Simulation summary

Formula	Space group	Case	Theory	Remark	Result
orthorhombic Sn3Ti2	Cmce	-	RPBE	−0.55 eV and +0.06 eV on other faces	adsorption energy of H by RPBE -0.63 eV
Zr4N	Cmce	(001) surface, slab: large	RPBE	-	adsorption energy of H by RPBE -1.22 eV
Zr4In2N	I41/amd	(116) surface, slab: large	RPBE	-	adsorption energy of H by RPBE -1.18 eV
Fe5Ni4	I4/mmm	(301) surface	RPBE	-	adsorption energy of H by RPBE -0.49 eV; adsorption energy of S by RPBE -1.80 eV; adsorption energy of H less that of S by RPBE 1.31 eV